DFT results

Ti substituting for Sc at the Σ11 (113)[1-10] symmetric tilt grain boundary of L1₂ Al<sub>3</sub>Sc, solute coverage of 1.81 nm⁻²
functional: r²SCAN + Landauer transport
remark: this method missed its lab check on pure metals' clean boundaries; may not be converged
solute-induced increase in specific grain boundary resistance: -0.060 fΩ m²
RA: 1.68 fΩ m²
mean electron reflectivity: 49.0 %
G/A (Landauer): 0.2919 ×10¹⁵ S/m²

GeS<sub>2</sub> (amorphous), one Ne atom, diffusion bottleneck in a single cell, its center 2.39 Å from the closest atom of the guest-free glass, closest contact d(Ne–S) = 2.75 Å
functional: rev-vdW-DF2 on r²SCAN+rVV10 geometries
remark: not checked against measurements; a learned potential made the glass; the barrier is only a lower bound for its path; the top is approximate, as no saddle converged
overall permeation barrier along the optimal minimum-energy path (MEP) through the glass, referenced to the isolated gas species: 0.29 eV
diffusion energy barrier ΔE<sub>diff</sub> (top of the easiest pathway through the glass, with the lowest-energy site as zero): 0.35 eV